First-principles data

silver arsenate (space group R3c), -1% axial strain in the [11-20] direction
functional: GGA-PBEsol
strain energy per atom: 0.161 meV per atom
uniaxial normal stress (compression negative): -0.276 GPa

WHfO4 (space group P4/nbm)
functional: HSE
remark: doubtful: a missing or small moment may come from starting with too little spin, or none
computed band-gap energy: 0.00 eV

CaInAlSe4 (space group I-4), (100)-plane biaxial strain: -2%
functional: r²SCAN
computed band-gap energy: 2.88 eV

BaSe2S (space group P-421m)
functional: MACE-MPA-0 (machine-learned potential)
elastic tensor component C44: 12.38 GPa
Poisson's ratio (Voigt–Reuss–Hill average): 0.358